Calculated properties

RPBE ΔSCF on r2SCAN+rVV10 geometries gives a surface Co atom (bonded to 9 Co, and to N of the adsorbate; 0.2 Å above the adsorbate-free surface's top heavy atom; one of 2 alike) beside intact adsorbed benzotriazole on bare Co(0001) (coverage 1.19 per nm²) (remark: its lab check passed, but had no case like this; its calibration, in a metal, may not carry over; about the mean of a spin-split line) a Co 2p3/2 core-level binding energy (CLBE, Fermi-level reference, aligned to one measured peak) of 778.14 eV.